Ga2Pd2Ra [C2/c] was studied in r²SCAN, where its net magnetic moment equals 0.0 μB per atom. Within HSE06+D3, YSbO3 [R-3] is found to have a net magnetic moment of 0.0 μB per atom. Within r2SCAN+rVV10, TaCuO3 [R-3c] is found to have a net magnetic moment of 0.0 μB per atom. Within r²SCAN, Al2Ga2Er [I4/mmm] (remark: 4f moments left out) is found to have a net magnetic moment of 0.0 μB per atom.